DFT results

Compound, Symmetry, System, Theory, Remark, Substitution energy [eV]
B3Nb2, "C2/c, no. 15", "gallium atom occupying a boron lattice site (Ga_B) (site 1 of 3), 1 of 30 replaced", GGA-PBEsol, -, 3.3
BiIn2P, "I-42d, no. 122", "arsenic atom occupying a bismuth lattice site (As_Bi), 1 of 8 replaced", MACE-MPA-0 (machine-learned potential), -, -0.4
orthorhombic HfO3Sr, "Pnma, no. 62", "barium atom occupying a strontium lattice site (Ba_Sr), 1 of 8 replaced", HSE, doubtful: it includes the strain energy of another functional's geometry, 0.2
CoSi4, "I4/mmm, no. 139", "zinc atom occupying a cobalt lattice site (Zn_Co), 1 of 5 replaced", N12, -, 4.2